First-principles data

## Co2PtSi6 (I4/mmm)
PBE results
wavenumber of the lowest-lying optical phonon at the Brillouin zone centre (negative if imaginary): 102.9 cm^-1

## gallium sulfide Ga2S3 (R-3, no. 148)
r2SCAN results
wavenumber of the lowest-lying optical phonon at the Brillouin zone centre (negative if imaginary): 75.94 cm^-1

## Ga2GeTe4 (I-4m2, no. 119)
SevenNet-l3i5 (machine-learned potential) results
wavenumber of the lowest-lying optical phonon at the Brillouin zone centre (negative if imaginary): -61.81 cm^-1

## niobium hafnium oxide NbHf3O8 (C222, no. 21)
SevenNet-l3i5 (machine-learned potential) results
wavenumber of the lowest-lying optical phonon at the Brillouin zone centre (negative if imaginary): 85.16 cm^-1

## antiperovskite Ti3InC (Pm-3m)
MACE-MPA-0 (machine-learned potential) results
wavenumber of the lowest-lying optical phonon at the Brillouin zone centre (negative if imaginary): 104.6 cm^-1

## CuFNSc (P3m1, no. 156)
WC results
wavenumber of the lowest-lying optical phonon at the Brillouin zone centre (negative if imaginary): -108.3 cm^-1

## titanium molybdenum nitride TiMoN2 (P-6m2, no. 187)
PBEsol results
wavenumber of the lowest-lying optical phonon at the Brillouin zone centre (negative if imaginary): 246.7 cm^-1

## barium zirconium titanium oxide Ba2ZrTiO6 (Amm2, no. 38), +1% biaxial strain in the (100) plane
PBE results
wavenumber of the lowest-lying optical phonon at the Brillouin zone centre (negative if imaginary): 76.87 cm^-1

## In4AlN2Sb3 (R3m)
PET-MAD-S 1.6 (machine-learned potential) results
wavenumber of the lowest-lying optical phonon at the Brillouin zone centre (negative if imaginary): 27.98 cm^-1

## CuGaSn2O6 (R3)
SevenNet-0 (machine-learned potential) results
wavenumber of the lowest-lying optical phonon at the Brillouin zone centre (negative if imaginary): 93.58 cm^-1

## GeSi2Sn (P3m1, no. 156)
PBE results
wavenumber of the lowest-lying optical phonon at the Brillouin zone centre (negative if imaginary): 57.42 cm^-1

## tungsten sulfide WS2 (P63/mmc, no. 194), at 1 GPa
PBE+D3(BJ) results
wavenumber of the lowest-lying optical phonon at the Brillouin zone centre (negative if imaginary): 33.40 cm^-1
mean high-frequency relative permittivity: 11.86
measured: WS2 (3R, R3m) at ambient pressure: electronic permittivity 6.8 (along c, from reflectance at 0.83 um, at liquid-nitrogen temperature)